Calculated properties

1. cubic AlRu [Pm-3m, no. 221], vacancy-mediated Os diffusion, on Ru's site, paired with a vacancy of Ru: r2SCAN (remark: this method missed its lab check) activation energy of diffusion at a fixed vacancy concentration 2.48 eV
2. t-ZrO₂:La (P42/nmc) with 6.25% La on the cation sublattice and 1.56% charge-compensating V_O on the O sublattice, clamped to the polar phase's (001) plane at -2% biaxial strain, in its own lowest orientation, one quasi-random Zr30La2O63 cell: r2SCAN+rVV10 (remark: this method missed its lab check) energy relative to the polar Pca21 film -5.1 meV per formula unit
3. the reaction Ru(CH2CHCH2)2(cod)* → Ru(CH2CHCH2)(cod)* + CH2CHCH2* on Ru(0001) precovered with 7.5 CO per nm², 1.59 nm² cell, cod: 1,5-cyclooctadiene: harmonic transition-state theory on rev-vdW-DF2 (remark: this method missed its lab check on clean surfaces' barriers; the barrier may be too high, as the path starts above the reactants' lowest state; the saddle has no imaginary mode on a rigid slab; a lower path may have been missed; the saddle is mainly another motion than the bond's breaking; may be too fast, as any rise to the separated fragments isn't counted) log10 of the forward rate constant in s⁻¹ (200 °C) 5.4, log10 of the forward rate constant in s⁻¹ (300 °C) 6.7, log10 of the forward rate constant in s⁻¹ (400 °C) 7.7
4. hexagonal La₂O₃ [P-3m1, no. 164], Y–O defect pair (Y(La)–Oᵢ), charge -2, at a 4-fold site of O, C1 symmetry: RPBE at r2SCAN's lattice (remark: the structure may be metastable in r2SCAN) bond length O-Y (at the defect) 2.213 Å
5. amorphous In-Ga-O with In:Ga = 2:1, O atom (bonded to 3 In at 2.07 to 2.24 Å), defect-free, quenched sample 5: r2SCAN (remark: such values missed their lab check; a learned potential made the glass; the sign means little, as η is near 1) quadrupole coupling C_Q of ¹⁷O -5.16 MHz, field-gradient asymmetry η 0.95
6. amorphous In-Zn-O with In:Zn = 1:2, O atom (bonded to 3 In and 1 Zn; 3.55 Å from the defect) at interstitial H (charge +1; as a hydroxyl; nearest metals Zn at 2.3 Å, In at 2.7 Å, Zn at 2.8 Å, In at 2.9 Å and Zn at 3.0 Å): r2SCAN (remark: not checked against measurements; a learned potential made the glass; includes a lasting rearrangement of the glass; without the cell's charged background, about 0.2 eV higher per unit of positive charge; with the core hole its sign may differ) initial-state O 1s binding-energy shift (relative to its element's mean in the defect-free film) 0.09 eV, initial-state O 1s binding-energy shift (relative to the same atom without the defect) 0.04 eV
7. single Ir adatom supported on a WSe₂ monolayer sheet: PBEsol (remark: the same calculation in r2SCAN+rVV10 missed its lab check on metal adatoms) adsorption energy from the free atom (negative if bound) -3.452 eV
8. SiH₃Cl* → SiH₃* + Cl* step on PtSi(011) with Si termination, axes b < a < c, and 17.7 Pt per nm² preadsorbed, 1.58 nm² cell: harmonic transition-state theory on r2SCAN+rVV10//rev-vdW-DF2 (remark: the same calculation in rev-vdW-DF2 missed its lab check on clean surfaces' barriers; an adsorbed state may be short-lived; it may split as it lands; the path may rise further; only an estimate, as no saddle converged; further bonds break past the saddle) log10 of the forward rate constant in s⁻¹ (200 °C) 12.7, log10 of the forward rate constant in s⁻¹ (300 °C) 12.6, log10 of the forward rate constant in s⁻¹ (400 °C) 12.5
9. amorphous Ga-Zn oxide (Ga:Zn = 1:2), O atom (bonded to 1 Ga and 3 Zn at 1.93 to 2.04 Å), defect-free, quenched sample 5: r2SCAN (remark: such values missed their lab check; a learned potential made the glass) quadrupole coupling C_Q of ¹⁷O -2.09 MHz, field-gradient asymmetry η 0.46
10. low-cristobalite SiO₂(101) with 4.9 single silanol groups per square nanometre, reaction O-SiHMe2* + O3 → O-SiHMe(OOOMe)* (oxidant's insertion; following O-H* + SiH2Me2 → O-SiHMe2* + H2; the grafted Si is bonded to one O of the surface), 1.63 nm² cell: HSE06-D3(BJ)//r2SCAN+rVV10 (remark: not checked against measurements; other bonds change too) reaction energy (from the separated reactants to the product) -3.03 eV
11. the aqueous cleavage of the In-Sb bond of InCl2(H2O)-SbH2 (a cluster model of InSb) by acid hydrolysis with H3O⁺, 3 further explicit waters, etchant at 1 mol/L, hydrolysis: ωB97M-V/SMD//B3LYP-D4 (remark: this method missed its lab check; includes the metal's uptake of water; the metal may hold too few waters) electronic energy of the first transition state relative to the separated reactants (2 H transfers) 44.7 kJ/mol, electronic energy of the second transition state relative to the separated reactants (In-Sb breaks) -12.3 kJ/mol
12. amorphous In-Zn-O with In:Zn = 1:3, Zn atom (neighbours O at 1.94, 1.98 and 1.99 Å; H at 1.64 Å; nearest metal Zn at 2.80 Å; 1.64 Å from the defect) at an O vacancy holding one H (charge -1; as H on metal; the missing O was bonded to 1 In and 3 Zn; nearest metals Zn at 1.9 Å, Zn at 2.0 Å, Zn at 2.1 Å, In at 2.2 Å and Zn at 3.1 Å): HSE06 ΔSCF on r2SCAN geometries (remark: not checked against measurements; a learned potential made the glass; it may ionize in a larger cell; metals trap two of the electrons, and in HSE06 such forms are almost never as stable as charge +1; without the cell's charged background, about 0.2 eV higher per unit of positive charge) core-level Zn 2p binding-energy shift (relative to its element's mean in the defect-free film) -0.01 eV
13. the gas-phase reaction Pd(PF3)3 → Pd(PF3)2 + PF3: a collision-limit estimate on ωB97M-V//PBE0-D3(BJ) (remark: not checked against measurements) log10 of an upper bound on the high-pressure rate constant in s⁻¹ (200 °C) 8.6, log10 of an upper bound on the high-pressure rate constant in s⁻¹ (300 °C) 10.4, log10 of an upper bound on the high-pressure rate constant in s⁻¹ (400 °C) 11.7
14. amorphous InGaZnO_x (In/Ga/Zn molar ratio 2/1/2), Zn atom (with a share of the trapped electrons; neighbours O at 1.94, 1.99 and 2.09 Å; nearest metal Ga at 2.45 Å; 1.84 Å from the defect) at an O vacancy (charge 0; the missing O was bonded to 1 In, 1 Ga and 1 Zn; nearest metals Ga at 1.7 Å, Zn at 1.8 Å, Zn at 2.6 Å, In at 2.9 Å and Ga at 3.7 Å): LAK ΔSCF on r2SCAN geometries (remark: not checked against measurements; a learned potential made the glass) core-level Zn 2p binding-energy shift (relative to its element's mean in the defect-free film) -0.36 eV
15. V-doped ZnO (P63mc, 1.39% of Zn sites substituted, 5.9×10²⁰ cm⁻³), periodic array of neutral dopants, at the undoped r2SCAN lattice, no spin-orbit coupling: r2SCAN (remark: not checked against measurements) band velocity relative to the undoped band's (corrected for the array's band folding, at the Fermi surface) 0.99, spectral weight kept by the unfolded band (at the Fermi surface) 98 %, share of the band on V (at the Fermi surface) 1.1 %, share of the band on the replaced atom before doping (at the Fermi surface) 0.6 %
16. amorphous Ga-Zn-O with Ga:Zn = 1:5, Zn atom (neighbours O at 1.94, 1.94, 2.06, 2.14 and 2.35 Å; nearest metal Zn at 2.95 Å; 2.51 Å from the defect) at interstitial H (charge +1; as a hydroxyl; nearest metals Zn at 2.4 Å, Zn at 2.4 Å, Zn at 2.5 Å, Zn at 2.6 Å and Zn at 2.8 Å): r2SCAN (remark: not checked against measurements; a learned potential made the glass; includes a lasting rearrangement of the glass; without the cell's charged background, about 0.2 eV higher per unit of positive charge; with the core hole its sign may differ) initial-state Zn 1s binding-energy shift (relative to its element's mean in the defect-free film) -0.54 eV, initial-state Zn 1s binding-energy shift (relative to the same atom without the defect) -0.54 eV
17. underdense amorphous InGaZnO₄ of density 5.24 g/cm³, In atom (neighbours O at 2.05, 2.12, 2.23 and 2.26 Å; nearest metal Ga at 3.11 Å; 2.0 Å from the defect) with the most spin in its sphere at an O vacancy with one H 3.9 Å away (charge 0; as H on metal; the missing O was bonded to 1 In, 2 Ga and 1 Zn; the metals nearest to the vacant site are In at 2.0 Å, Zn at 2.3 Å, Zn at 2.4 Å, In at 2.6 Å and Zn at 3.5 Å): r2SCAN (remark: not checked against measurements; a learned potential made the glass; it may ionize in a larger cell; this method's Ga and In couplings were 30 to 70% too small in two measured radicals; the isotropic part lacks core polarization; this form is never the stable one in HSE06) isotropic ¹¹⁵In hyperfine coupling 3222 MHz, principal ¹¹⁵In hyperfine value (smallest in size) 3161 MHz, principal ¹¹⁵In hyperfine value (middle in size) 3166 MHz, principal ¹¹⁵In hyperfine value (largest in size) 3338 MHz
18. hexagonal GeO₂, Al–Y defect pair (Al(Ge)–Y(Ge)), charge 0, atom: Y with 7 O at 2.05 to 2.64 Å, part of the defect: HSE06 ΔSCF on r2SCAN geometries (remark: such values missed their lab check, which had only other elements) core-level Y 3d binding-energy shift (relative to Y on Ge's site at charge -1) 1.54 eV
19. amorphous Al₂O₃ slab carrying 7.2 F atoms per nm² of surface, etch step HCl(g) → Cl (on 1 Al) + H (on 1 O), with the surface's O-Al and O-Al parted (HCl splitting its H-Cl bond, starting over Al and O), 1.11 nm² cell: r2SCAN+rVV10 (remark: a surface atom is also pulled from its site; one patch of a glass that a learned potential made; the surface is metastable, as it has a lower form; charges from the smooth valence density) total Bader charge of the atoms that came from the gas (with the products adsorbed) -0.13 e
20. ordered Hf₀.₅Zr₀.₅O₂ [Pc, no. 7], Sc–Si defect pair (Sc(Hf)–Si(Hf)), polar orthorhombic phase, Hf and Zr in alternate (001) planes, charge 0, spin 1/2, about C1 symmetry, nucleus: Sc with 7 O at 2.04 to 2.80 Å, part of the defect, 2.8 Å from the atom with the most spin: HSE06 (remark: not checked against measurements; a lower, rearranged state exists) quadrupole coupling eQVzz/h of ⁴⁵Sc -20.8 MHz, field-gradient asymmetry η 0.56
21. lone Pt adatom on stepped Zr(0001) at the B step (triangular microfacet): transition-state theory on RPBE with PBEsol's prefactor (remark: the same calculation in r2SCAN+rVV10 missed its lab check on barriers; the program warned about an electronic state; the slab's magnetism may be an artefact; the prefactor is assumed, and may be tenfold off) rate per path of descending the step by exchange (25 °C) 6400 s⁻¹, rate per path of descending the step by exchange (100 °C) 340000 s⁻¹, rate per path of descending the step by exchange (250 °C) 3.1e+07 s⁻¹, rate per path of descending the step by exchange (400 °C) 3.8e+08 s⁻¹
22. amorphous InGaZnO_x (In/Ga/Zn molar ratio 1/3/6), H atom (of a hydroxyl; nearest O at 1.001 and 1.66 Å; its O has Ga at 1.87 Å (which has 4 O), Zn at 2.00 Å (4 O)) at interstitial H (charge -1; as a hydroxyl; nearest metals Ga at 2.5 Å, Zn at 2.5 Å, In at 3.0 Å, In at 3.0 Å and Ga at 3.0 Å): r2SCAN (remark: such values missed their lab check, which had only other elements; a learned potential made the glass; it may ionize in a larger cell; metals trap two of the electrons, and in HSE06 such forms are almost never as stable as charge +1) quadrupole coupling C_Q of ²H 0.193 MHz, field-gradient asymmetry η 0.06
23. SiF_ads on iridium (100): rev-vdW-DF2 (remark: this method missed its lab check) formation energy (against HF(g), SiH4(g) and H2(g)) -4.16 eV
24. F-terminated m-HfO₂(-111) (18.3 F nm⁻²), C atom (bonded to 3 H and C; C-C 1.53 Å; one of 3 alike) of intact adsorbed Hf(NEtMe)4, coverage 0.76 per nm²: r2SCAN ΔSCF on r2SCAN+rVV10 geometries (remark: not checked against measurements; the surface is metastable, as it has a lower form; a bond of the surface opens) core-level C 1s binding-energy shift (relative to C bonded to 3 H and C in gaseous Hf(NEtMe)4) 0.84 eV, initial-state part of the C 1s shift (relative to C bonded to 3 H and C in gaseous Hf(NEtMe)4) 1.51 eV, final-state (screening) part of the C 1s shift (relative to C bonded to 3 H and C in gaseous Hf(NEtMe)4) -0.67 eV
25. layered hexagonal phase of GaN with an antimony cation fraction of 16.7%, constrained to stay flat, stress-free, one quasi-random Ga40Sb8N48 cell: LDA (remark: the same calculation in HSE06 missed its lab check) theoretical band gap (counting any defect levels) 0.54 eV
26. neutral aqueous hydrolysis of WO₂(OH)–OWO₂OH (a cluster mimicking WO₃) at the W–O bond, 6 further explicit waters, in pure water, hydrolysis: r2SCAN-D4/SMD//B3LYP-D4 (remark: this method missed its lab check; the change with temperature is unreliable; the metal has fewer neighbors than in many solids, so may react far more easily than its film; the metal may hold too few waters; ωB97M-V's barriers on metals are below measured ones; forms with a further bridge, which can be much lower, were left out) log10 of the Eyring rate per bond in s⁻¹ (80 °C, in pure water) 5.2, log10 of the Eyring rate per bond in s⁻¹ (160 °C, in pure water) 6.5
27. hexagonal NbSi₂ [P6₂22, no. 180], interstitial Ir (Irᵢ) diffusion: r2SCAN Bader charge of Ir (at the transition state) -1.92 e, magnetic moment of Ir (at the transition state) 0 μB, relaxation volume (at the transition state) 20.7 Å³, shortest Ir-Si distance (at the transition state) 2.23 Å, shortest Ir-Nb distance (at the transition state) 2.59 Å
28. a parallel bilayer of GaSe-type InTe sliding from AbbA BccB to AbbA CaaC stacking, sites lettered from the bottom, anions in capitals: r2SCAN+rVV10 (remark: this method missed its lab check) width of a shear domain wall (Frenkel-Kontorova model) 3.59 nm
29. SiH₃CH₃* → SiH₂CH₃* + H*, Ni/Si-terminated NiSi(111), 0.6 iPr-dad nm⁻² precoverage, 1.54 nm² cell, iPr-dad: 1,4-diisopropyl-1,4-diazabutadiene: rev-vdW-DF2 (remark: the saddle is mainly another motion than the bond's breaking) Si-H distance in the transition state (breaking bond) 1.57 Å, magnitude of the transition state's imaginary frequency (rigid slab) 58 cm-1, net Bader charge on the adsorbate in the transition state 0.01 e, zero-point correction to the forward barrier 0.00 eV
30. cubic diamond (C), In on a lattice site (In(C)), charge 0, spin 1/2, about C3v symmetry, nucleus: C with 4 C at 1.52 to 1.55 Å, 2.27 Å from the atom with the most spin, mean of 3 alike: HSE06 isotropic ¹³C hyperfine coupling a 29.6 MHz, axial ¹³C hyperfine coupling b (A∥ = a + 2b) 5.81 MHz, net spin on the atom (in its Voronoi cell) 0.043 electrons, net s spin on the atom (in its PAW sphere) 0.005 electrons, net p spin on the atom (in its PAW sphere) 0.028 electrons
31. amorphous InGaZnO_x (In/Ga/Zn molar ratio 2/3/1), Zn atom (bonded to 4 O; 3.20 Å from the defect) at interstitial H (charge +1; as a hydroxyl; nearest metals Ga at 2.6 Å, In at 2.7 Å, In at 2.7 Å, Zn at 3.2 Å and Ga at 3.2 Å): HSE06 on r2SCAN geometries (remark: such values missed their lab check; a learned potential made the glass; includes a lasting rearrangement of the glass; the sign means little, as η is near 1) quadrupole coupling C_Q of ⁶⁷Zn -29.2 MHz
32. bare Pd(111) substrate, ordered monolayer of the amine C12H27N (R-NH2 → RNH2*, R = dodecyl), 5.09 molecules per nm², 1 per cell: rev-vdW-DF2 (remark: not checked against measurements; r2SCAN+rVV10's magnetism here may be an artefact) reaction energy per molecule (from the uncoated surface and the gas, negative if favourable) -1.69 eV, reaction energy per area (from the uncoated surface and the gas, negative if favourable) -8.6 eV/nm², work function of the uncoated surface 5.60 eV